Simulation summary

reconstructed hydroxylated (0001) surface of hexagonal La2O3 with 10.0 of its OH groups per nm² replaced by bromine, surface unit cell of 1.20 nm² / r²SCAN+rVV10 (remark: a rebuilt layer, which a real surface needn't reach; from a provisional projection) / average ICOHP of the Br-La bonds for added Br coordinated to 3 La: -1.91 eV / mean BO(Br–La) by ICOBI, added Br bonded to 3 La: 0.32